crystal & space group & observed & method & remark & formation energy per atom [eV/atom] \\
\hline
Rb2Li2AsBr & R3m & - & r²SCAN & doubtful: it includes the strain energy of another functional's geometry & -0.82 \\
trigonal VReS₃Te & #156 & - & PBE+D3(BJ) & - & -0.59 \\
InP & P63/mmc & InP (F-43m): formation enthalpy = -88.7 kJ/mol, or -0.46 eV/atom (298 K) & GGA-PBEsol & - & 0.03 \\
VSi3C4 & P3m1 & - & GGA-PBE & doubtful: it includes the strain energy of another functional's geometry & -0.12 \\
tetragonal Cu₄CsS₃ & #123 & - & GGA-PBEsol & - & -0.46 \\
tetragonal SnSi₉ & #119 & - & PET-MAD-S 1.6 (machine-learned potential) & - & 0.06 \\
tetragonal Sn₂GeSiO₈ & #82 & - & GGA-PBEsol & - & -1.92 \\
monoclinic Sc₂Sb₂SeTe₅ & #8 & - & LDA & - & -0.73 \\